Compound; Symmetry; Case; Theory; Remark; Result
cubic perovskite BaZrO3; -; -1.5% biaxial strain parallel to (001); RPBE; doubtful; hole conductivity effective mass (directional harmonic mean) 1.311 m_0
H2Mg2SiO5; No. 44; -; r2SCAN; -; cell volume per atom 11.5 Å3/atom